Calculated properties

WC run on Pb3C2Ge (P3m1), (11-20) surface, 7.8 Å film (remark: doubtful: it includes the strain energy of another functional's geometry) finished: surface energy γ = 0.65 J/m²
GGA-PBEsol run on CuCoTi2Sb2 (R3m), (11-20) surface plane, 6.3 Å thick finished: surface energy γ = 1.25 J/m²
GGA-PBEsol run on NiPdGe2 (Pmn21), (100) surface plane, 5.3 Å thick finished: surface energy γ = 1.40 J/m²
PET-OMat-S (machine-learned potential) run on hexagonal Gd2O3 (P-3m1), (0001) surface plane, 17.3 Å thick finished: surface energy γ = 0.70 J/m²
PET-OMAD-S (machine-learned potential) run on CuAl7 (R-3m), (11-20) surface, 4.3 Å film finished: surface energy γ = 1.17 J/m²
PET-OMat-S (machine-learned potential) run on SnCu2Mg2Sb (Pmn21), (100) surface plane, 6.5 Å thick finished: surface energy γ = 0.82 J/m²
SevenNet-l3i5 (machine-learned potential) run on ZnYAsO (P4/nmm), (100) surface plane, 7.9 Å thick finished: surface energy γ = 0.83 J/m²
GGA-PBE run on NiFeB2 (P21/m), (010) surface plane, 4.5 Å thick (remark: doubtful: it includes the strain energy of another functional's geometry) finished: surface energy γ = 2.94 J/m²
GGA-PBE run on W2TaTi (Cmm2), (010) surface plane, 6.8 Å thick (remark: doubtful: it includes the strain energy of another functional's geometry) finished: surface energy γ = 2.66 J/m²
GGA-PBEsol run on Sn2CGe (R3m), (11-20) surface plane, 6.0 Å thick (remark: doubtful: it includes the strain energy of another functional's geometry) finished: surface energy γ = 0.45 J/m²
GGA-PBE run on Ru2NbTi (P4/mmm), (110) surface plane, 8.6 Å thick (remark: doubtful: it includes the strain energy of another functional's geometry) finished: surface energy γ = 2.18 J/m²
LDA run on Ga2Sc3N5 (I4/mmm), (110) surface plane, 4.4 Å thick (remark: doubtful: it includes the strain energy of another functional's geometry) finished: surface energy γ = 1.27 J/m²
rev-vdW-DF2 run on NbCuO3 (C2/m), (100) surface plane, 10.2 Å thick (remark: doubtful: it includes the strain energy of another functional's geometry) finished: surface energy γ = 0.52 J/m²
LDA run on GaAlAs2 (P-4m2), (100) surface plane, 10.2 Å thick (remark: doubtful: it includes the strain energy of another functional's geometry) finished: surface energy γ = 0.88 J/m²
PET-MAD-S 1.6+D3(BJ) (machine-learned potential) run on Sr2CaF6 (P-3m1), (11-20) surface, 3.9 Å film finished: surface energy γ = 0.69 J/m²
GGA-PBEsol run on InTi (P4/mmm), (110) surface plane, 10.5 Å thick finished: surface energy γ = 1.39 J/m²